DFT results

| formula | system | method | remark | energy change on desorption of the product molecule (adsorbed → gas) [eV] |
|---|---|---|---|---|
| OH-terminated α-cristobalite SiO<sub>2</sub>(101) with 4.9 OH nm⁻² as single silanols | reaction O-Al(NMe2)2* + H2O → O-Al(NMe2)(OH)* + HNMe2 (co-reactant's ligand exchange; following O-H* + Al(NMe2)3 → O-Al(NMe2)2* + HNMe2; the grafted Al is bonded to one O and one OH of the surface), 1.63 nm² supercell | HSE06-D3(BJ)//r²SCAN+rVV10 with a ωB97M-V cluster correction | not checked against measurements; includes a rearrangement after desorption; other bonds change too | -0.46 |